[PBEsol] Pb2O3 (R-3) (remark: doubtful): length of lattice vector c = 17.43 Å
[r2SCAN] GaBP₂ (R3m, rhombohedral), +1% biaxial strain in the (10-10) plane: length of lattice vector c = 17.79 Å, volumetric mass density = 3.683 g cm⁻³, mean nearest-neighbour (NN) spacing = 2.082 Å, distance from gallium to the closest atom in its first coordination shell = 2.258 Å, longest Ga bond length in the first coordination shell = 2.360 Å, (101̄0) out-of-plane strain = -0.460 %